Formula, System, Method, Remark, Gibbs energy barrier at 25 °C (largest rise from the reactants or any minimum reached first) [kJ/mol], "Log10 of the Eyring rate per bond in s⁻¹ (25 °C, in pure water)"
splitting of the Si–F bond in Si(SiH3)3–F (a cluster mimicking Si after halogen-based etching) by molecular water under aqueous conditions, "1 M etchant, no further explicit water, direct path not via an adduct", ωB97M-V/SMD//B3LYP-D4, this method missed its lab check, 126.9, -9.4